Computed values

| compound | system | theory | remark | ⁶⁷Zn quadrupole coupling constant (C_Q) [MHz] |
|---|---|---|---|---|
| low-density non-crystalline InGaZnO$_{4}$ (mass density 4.75 g/cm³) | Zn atom (bonded to 4 O; 2.80 Å from the defect) at an O vacancy (charge +2; the missing O was bonded to 2 In and 1 Ga; nearest metals Ga at 2.0 Å, In at 2.4 Å, Zn at 2.8 Å, Ga at 2.8 Å and In at 2.8 Å) | HSE06 on r²SCAN geometries | such values missed their lab check; a learned potential made the glass; includes a lasting rearrangement of the glass | 33.5 |